Within r²SCAN+U, Mo2ScO6 (P21) is found to have a hole mass (along a) of 0.62 m_e and a hole mass (along b) of 3.8 m_e. Bi3V16O32 (P1) was studied in r²SCAN+U, where its bulk over shear modulus equals 2.35, its longitudinal sound speed equals 6.53 km/s, its transverse sound speed equals 3.40 km/s, its mean sound speed equals 3.81 km/s, its Debye temperature equals 503 K and its minimum lattice thermal conductivity equals 1.5 W/(m K). Within HSE06 hybrid DFT, CrGaTeO6 (P42nm) is found to have a sizes of the largest moments within atomic spheres (Cr) of 2.45 μB. Zn4IrNi5 (P4/mmm) was studied in r2SCAN meta-GGA, where its magnetic moment equals 0.17 μB/atom. LTT NiPr2O4 was studied in r²SCAN+U (remark: 4f levels left out), where its energy above hull equals 10 meV/atom, its density equals 7.17 g/cm³ and its net moment without 4f moments equals 0.00 μB per formula unit. C24H16Au2N8Pt (P-1) was studied in r²SCAN+rVV10, where its electron effective mass equals 1.70 m_e. YFe2Al2C (P4/mmm) was studied in r2SCAN meta-GGA, where its shear modulus equals 89.9 GPa, its Young's modulus equals 218 GPa, its Poisson ratio equals 0.21, its density equals 5.21 g/cm³, its hydrostatic bulk modulus equals 125 GPa and its universal anisotropy index equals 0.06. PtHo7I12 (R-3) was studied in r²SCAN+rVV10, where its volume equals 35.7 Å³/atom. Within r²SCAN+rVV10 shifted to the HSE06 gap, KCdPdCl6 (C2) is found to have a refractive index at 589 nm (at 49° from b) of 1.92, a refractive index at 589 nm (at 37° from c) of 1.98 and a refractive index at 589 nm (at 31° from a) of 2.08. CuNi2Sc4 (R-3m) was studied in r2SCAN meta-GGA, where its shear modulus equals 28.5 GPa, its Young's modulus equals 77.3 GPa, its Poisson ratio equals 0.36, its density equals 4.82 g/cm³, its hydrostatic bulk modulus equals 89.0 GPa and its universal anisotropy index equals 1.3. Ag2MgF4 (Cmmm) was studied in r2SCAN meta-GGA, where its calculated least direct gap equals 1.81 eV. Ni2BaGe2 (C2/m) was studied in r2SCAN meta-GGA, where its formation energy equals -0.52 eV/atom. strontium hexaboride (Pm-3m) was studied in r2SCAN meta-GGA, where its states at the Fermi level per eV per atom of its element (Sr 4d) equals 0.013 and its states at the Fermi level per eV per atom of its element (B 2p) equals 0.008. ZnNi2Hf (Fm-3m) was studied in r2SCAN meta-GGA, where its electrons per atom (filled shells, Hf 5d) equals 3.4, its band centre from the Fermi level (filled shells, Hf 5d) equals -2.87 eV, its electrons per atom (filled shells, Ni 3d) equals 8.9, its band centre from the Fermi level (filled shells, Ni 3d) equals -2.16 eV, its electrons per atom (filled shells, Zn 3d) equals 9.9 and its band centre from the Fermi level (filled shells, Zn 3d) equals -7.22 eV. SnBa5Ge2 (I4/mcm) was studied in r2SCAN meta-GGA, where its resistivity times mean free path along worst axis equals 499 ×10⁻¹⁶ Ω m². AlCsSbH (R3m) was studied in r²SCAN+rVV10, where its hole mass (in the ab plane) equals 0.37 m_e. Al8Fe9Hf2 (R-3m) was studied in r2SCAN meta-GGA, where its states at Fermi level with spin-orbit coupling equals 0.36 per eV per atom and its cohesive energy with spin-orbit coupling equals 4.65 eV/atom. Within r²SCAN+rVV10, PtSe (R-3m) is found to have a mean interband ε2 from 800 to 2500 nm of 22. Within r²SCAN+rVV10 shifted to the HSE06 gap, HfMnBa2Se5 (Cmc21) is found to have a refractive index at 589 nm (along a) of 2.92, a refractive index at 589 nm (along b) of 2.90 and a refractive index at 589 nm (along c) of 2.70. Within r²SCAN+rVV10 shifted to the HSE06 gap, Hg2KSeBr8 (P-1) is found to have a refractive index at 589 nm (at 51° from a) of 2.54, a refractive index at 589 nm (at 34° from b) of 2.61 and a refractive index at 589 nm (at 33° from c) of 2.67. Within r²SCAN+rVV10, Rb4PrHo3Se8 (R-3m) is found to have a volume of 30.5 Å³/atom. WBaF6 (C2/m) was studied in r²SCAN+U, where its mean Bader charge (Ba) equals 1.79 e, its mean Bader charge (W) equals 2.72 e and its mean Bader charge (F) equals -0.75 e. Within r2SCAN meta-GGA, CdNd6Si2S14 (P3) is found to have a nearest neighbours (Si–S) of 2.09 Å, a nearest neighbours (Cd–S) of 2.68 Å and a nearest neighbours (Nd–S) of 2.86 Å. The 121Sb Mössbauer spectrum of CmZnSbO (P4/nmm) was studied in r2SCAN meta-GGA, where its isomer shift against InSb (Sb) equals 0.78 mm/s, its quadrupole coupling (Sb) equals -2.54 mm/s, its field gradient Vzz (Sb) equals 5.80 ×10²¹ V/m² and its field gradient's asymmetry (Sb) equals 0.00.